DFT results

| formula | symmetry | case | method | remark | result | expt. |
|---|---|---|---|---|---|---|
| ZrHf5C3O2 | P1, #1 | - | MACE-MPA-0 (machine-learned potential) | - | enthalpy of formation -1.58 eV atom⁻¹ | - |
| Bi2Pd4Sr | I4/mcm, #140 | neutral Bi antisite on the Pd site (BiPd), 28-atom cell, from the pure elements | r²SCAN | - | defect formation energy 1.27 eV | - |
| Cr2BiAgO8 | I-4, #82 | Mo on the Cr site (MoCr) (site 1 of 2), 1 in 8 | r²SCAN | doubtful | ΔE_sub -1.38 eV | - |
| ZrAuAl2 | Cmcm | - | PBEsol | - | bulk elastic modulus 131 GPa | - |
| Ni3Ti-type Pt3Ti | - | Zn on the Pt site (ZnPt) (site 2 of 2), 1 in 24 | LDA | - | density of states within about 0.4 eV of the Fermi energy 0.611 states/eV per atom | - |
| Sc2YTe4 | C2/m, #12 | - | r2SCAN+SOC | - | density of states within about 0.2 eV of the Fermi energy 0.505 states/eV per atom | - |
| Co6ScGe4Si2(10-11) surface | P6/mmm, #191 | 3.7 Å film | vdW-DF3-opt2 | doubtful: it includes the strain energy of another functional's geometry | surface energy γ 1.81 J/m2 | - |
| Zr2SSeTe2 | Pm, #6 | - | N12 | doubtful: it includes the strain energy of another functional's geometry | enthalpy of formation -1.10 eV atom⁻¹ | - |
| pyrite-type GeN2 | Pa-3 | F substituting for N, 1 in 16 | PBEsol | - | ΔE_sub -0.81 eV | - |
| Hf3SnS8 | P2/m | sheet, 2 layers | HSE06+D3(BJ) | - | electron band mass 0.32 m_0 | - |
| cubic SrTiO3 | Pm-3m | - | M05-2X | - | theoretical max. energy gap near EF 6.722 eV; theoretical E_gap (HOMO-LUMO) 6.722 eV | band gap = 3.2 eV (bulk) |
| Pt2Rh | I4/mmm, #139 | Pd on the Rh site (PdRh), 1 in 9 | HSE12 | - | density of states within about 0.4 eV of the Fermi energy 0.950 states/eV per atom | - |